Computed values

- O adatom on the Ru(0001) surface with an initial CO areal density of 7.9 nm⁻², periodic surface cell of 1.02 square nanometres: rev-vdW-DF2 d_min(O–Ru), adsorbate O to surface Ru 1.99 angstrom